Simulation summary

| crystal | symmetry | case | theory | remark | result |
|---|---|---|---|---|---|
| wurtzite ZnO | P63mc | holes | r2SCAN + SOC | The undoped crystal's own electrons and holes change the coefficient by 10 μV/K or more up to 10¹⁸ per cm³ at 900 K, and the second set's often at heavier doping and lower temperature too. Those values hang on the gap, and on giving electrons and holes the same relaxation time. r2SCAN usually makes a gap too narrow. HSE06 gives these bands a gap of 2.52 eV | Seebeck coefficient α for a doping density of 1e+18/cm³ at 300 K 626 μV K⁻¹; Seebeck coefficient α for a doping density of 1e+19/cm³ at 300 K 430 μV K⁻¹; Seebeck coefficient α for a doping density of 1e+20/cm³ at 300 K 243 μV K⁻¹; Seebeck coefficient α for a doping density of 1e+21/cm³ at 300 K 98 μV K⁻¹ |
| AgZn2AlO4 | I-42m | - | HSE06 hybrid DFT | - | ε_inf 3.70; refractive index 1.92; n_max − n_min 0.034; normal-incidence reflectance below the band gap 0.100; electronic polarizability αe 11.0 Å³ per formula unit |
| CsCr5S8 | No. 12 | temp. 600 K | r2SCAN meta-GGA | - | median mean free path of heat carriers 10 nm; median phonon group velocity (heat-carrying modes) 2.5 km/s; median lifetime of heat-carrying phonons 4.1 ps |
| Ba2SrBi2 | No. 164 | temp. 600 K | r2SCAN+rVV10 | - | phonon frequency below which 50% of the heat is carried 24 cm^-1; phonon frequency below which 90% of the heat is carried 67 cm^-1 |
| LaSn2 | Cmmm | - | r2SCAN meta-GGA | - | maximum phonon frequency 158 cm^-1; mean phonon frequency 95 cm^-1; ΘD from the first moment of the phonon DOS 183 K; largest phonon band gap 0 cm^-1; vibrational zero-point energy 17.7 meV atom⁻¹; specific heat capacity at constant volume cV (T = 298 K) 0.195 J g⁻¹ K⁻¹ |
| SmOCl | P4/nmm | - | r2SCAN meta-GGA | - | root-mean-square displacement of Sm along one axis at 0 K 0.032 angstrom; root-mean-square displacement of O along one axis at 0 K 0.053 angstrom; root-mean-square displacement of Cl along one axis at 0 K 0.057 angstrom |
| hexagonal barium bromide | - | free holes | HSE06 + SOC | - | Seebeck coefficient α for a doping density of 1e+18/cm³ at 300 K 639 μV K⁻¹; Seebeck coefficient α for a doping density of 1e+19/cm³ at 300 K 441 μV K⁻¹; Seebeck coefficient α for a doping density of 1e+20/cm³ at 300 K 248 μV K⁻¹; Seebeck coefficient α for a doping density of 1e+21/cm³ at 300 K 86 μV K⁻¹ |
| Ni7PtSi8 | No. 2 | Pt 4f core-level photoemission, reference: platinum, in space group 225 | r2SCAN meta-GGA | - | binding energy relative to the Fermi level 73.21 eV; core-level shift (CLS) 2.14 eV; core-level shift excluding final-state screening 1.34 eV; final-state part of the XPS binding energy shift 0.80 eV |
| ZnAl2Se2S2 | No. 5 | - | r2SCAN meta-GGA | signs depend on the cell's orientation | Pockels coefficient r43 1.87 pm/V; Pockels coefficient r32 1.68 pm/V; Pockels coefficient r61 -1.66 pm/V; Pockels coefficient r12 -1.63 pm/V; Pockels coefficient r22 -0.25 pm/V; Pockels coefficient r41 -0.21 pm/V |
| Ga7Te10 | No. 155 | temp. 300 K | r2SCAN+rVV10 | - | a-axis lattice thermal conductivity 1.0 W/m-K; phonon thermal conductivity along b 1.0 W/m-K; κL,c 1.6 W/m-K |
| In3HfF7 | No. 8 | free holes | HSE06 + SOC | - | Seebeck coefficient α for a doping density of 1e+18/cm³ at 600 K 707 μV K⁻¹; Seebeck coefficient α for a doping density of 1e+19/cm³ at 600 K 509 μV K⁻¹; Seebeck coefficient α for a doping density of 1e+20/cm³ at 600 K 311 μV K⁻¹; Seebeck coefficient α for a doping density of 1e+21/cm³ at 600 K 115 μV K⁻¹ |
| Zr2Pd2InSb | I-42d | - | r2SCAN meta-GGA | - | specific heat capacity at constant volume cV (T = 298 K) 0.226 J g⁻¹ K⁻¹ |
| eitelite Na2Mg(CO3)2 | - | - | r2SCAN meta-GGA | without LO-TO splitting | highest Γ-point phonon frequency 1451 cm^-1 |
| ScPSe4 | No. 2 | free holes | r2SCAN + SOC | The undoped crystal's own electrons and holes change the coefficient by 10 μV/K or more up to 10¹⁸ per cm³ at 900 K, and the second set's often at heavier doping and lower temperature too. Those values hang on the gap, and on giving electrons and holes the same relaxation time. r2SCAN usually makes a gap too narrow. HSE06 gives these bands a gap of 1.72 eV | maximum PF/τ at 300 K 11 ×10¹⁰ W/(m K² s); maximum PF/τ at 600 K 20 ×10¹⁰ W/(m K² s); maximum PF/τ at 900 K 26 ×10¹⁰ W/(m K² s) |
| Ba2BiSbO6 | No. 225 | conduction electrons | r2SCAN + SOC | - | maximum PF/τ at 300 K 10 ×10¹⁰ W/(m K² s); maximum PF/τ at 600 K 31 ×10¹⁰ W/(m K² s); maximum PF/τ at 900 K 54 ×10¹⁰ W/(m K² s) |
| Sr2CaPN | No. 123 | free holes | r2SCAN + SOC | The undoped crystal's own electrons and holes change the coefficient by 10 μV/K or more up to 10¹⁹ per cm³ at 900 K, and the second set's often at heavier doping and lower temperature too. Those values hang on the gap, and on giving electrons and holes the same relaxation time. r2SCAN usually makes a gap too narrow. HSE06 gives these bands a gap of 1.06 eV | maximum PF/τ at 300 K 5.3 ×10¹⁰ W/(m K² s); maximum PF/τ at 600 K 19 ×10¹⁰ W/(m K² s); maximum PF/τ at 900 K 41 ×10¹⁰ W/(m K² s) |
| CuWO4 | P-1 | - | r2SCAN meta-GGA | - | average self-force constant of Cu 218 N/m; average self-force constant of W 768 N/m; average self-force constant of O 268 N/m |
| nickel chromate | No. 63 | - | r2SCAN+U | - | average vibrational frequency of the nickel atoms 214 cm^-1; average vibrational frequency of the chromium atoms 451 cm^-1; average vibrational frequency of the oxygen atoms 463 cm^-1 |
| Ba2Ru3O10 | No. 12 | temp. 600 K | r2SCAN meta-GGA | - | lattice contribution to the thermal conductivity along a within one grain of size 100 nm 1.1 W/m-K; lattice contribution to the thermal conductivity along b within one grain of size 100 nm 1.0 W/m-K; phonon thermal conductivity in the c direction inside one 100 nm grain 0.98 W/m-K |
| chromium(II) orthosilicate | No. 70 | - | r2SCAN+U | - | specific heat capacity at constant volume cV (T = 298 K) 0.624 J g⁻¹ K⁻¹ |
| InAlSb2 | I-42d | - | r2SCAN+rVV10 | - | Δa/a (%) per 1% ΔV/V 0.34; linear strain along c (%) per 1% increase in volume 0.32 |
| RhPS4 | No. 2 | conduction electrons | r2SCAN + SOC | The undoped crystal's own electrons and holes change the coefficient by 10 μV/K or more up to 10¹⁸ per cm³ at 900 K, and the second set's often at heavier doping and lower temperature too. Those values hang on the gap, and on giving electrons and holes the same relaxation time. r2SCAN usually makes a gap too narrow. HSE06 gives these bands a gap of 2.11 eV | Seebeck coefficient α for a doping density of 1e+18/cm³ at 900 K -715 μV K⁻¹; Seebeck coefficient α for a doping density of 1e+19/cm³ at 900 K -564 μV K⁻¹; Seebeck coefficient α for a doping density of 1e+20/cm³ at 900 K -367 μV K⁻¹; Seebeck coefficient α for a doping density of 1e+21/cm³ at 900 K -176 μV K⁻¹ |
| Pd2Zn | No. 62 | - | r2SCAN meta-GGA | - | plasma energy ħω_p along a 5.0 eV; plasma energy ħω_p in the b direction 3.9 eV; ωp (E ∥ c) 5.0 eV |
| KRh2As2 | No. 139 | - | r2SCAN meta-GGA | - | electrical resistivity at 300 K 24.0 uOhm cm |
| Mg5NiO6 | No. 12 | - | r2SCAN+U | - | root-mean-square displacement of Mg along one axis at 0 K 0.047 angstrom; root-mean-square displacement of Ni along one axis at 0 K 0.037 angstrom; root-mean-square displacement of O along one axis at 0 K 0.051 angstrom |
| o-terbium manganite | - | - | r2SCAN+U | - | average vibrational frequency of the terbium atoms 134 cm^-1; average vibrational frequency of the manganese atoms 290 cm^-1; average vibrational frequency of the oxygen atoms 416 cm^-1 |
| Sr2NF | R-3m | - | r2SCAN meta-GGA | - | maximum polar-mode LO frequency ωLO 481 cm^-1 |
| Mg6PdO8 | Fm-3m | - | r2SCAN meta-GGA | - | shortest Pd–O bond length 2.00 angstrom; shortest Mg–O bond length 2.11 angstrom |
| kesterite Ag2ZnGeSe4 | - | free holes | r2SCAN + SOC | The undoped crystal's own electrons and holes change the coefficient by 10 μV/K or more up to 10¹⁹ per cm³ at 900 K, and the second set's often at heavier doping and lower temperature too. Those values, of which some even have their sign reversed, hang on the gap, and on giving electrons and holes the same relaxation time. r2SCAN usually makes a gap too narrow. HSE06 gives these bands a gap of 1.23 eV | maximum power factor per unit relaxation time (PF/τ) for Seebeck magnitudes ≥ 100 μV/K at 300 K 9.8 ×10¹⁰ W/(m K² s) |
| Cs5TlCl6 | C2/m | - | r2SCAN+rVV10 | - | Cl a-axis RMS displacement at 298 K 0.206 angstrom; rms vibrational amplitude of Cl in the b direction at 298 K 0.205 angstrom; 298 K rms displacement ⟨u_c²⟩^(1/2) of chlorine atoms 0.208 angstrom |
| La2MnN3 | Immm | - | r2SCAN meta-GGA | - | average vibrational frequency of the lanthanum atoms 135 cm^-1; average vibrational frequency of the manganese atoms 235 cm^-1; average vibrational frequency of the nitrogen atoms 383 cm^-1 |
| paradamite (Zn2(AsO4)(OH)) | - | conduction electrons | r2SCAN + SOC | - | maximum PF/τ at 300 K 2.5 ×10¹⁰ W/(m K² s); maximum PF/τ at 600 K 6.9 ×10¹⁰ W/(m K² s); maximum PF/τ at 900 K 12 ×10¹⁰ W/(m K² s) |